Computed values

Compound  Symmetry  System  Method  Calculated lowest direct bandgap [eV]
monoclinic Al3Ga2Sb5  Cm  (11-20) surface, 8.7-Å-thick slab  MS2  1.344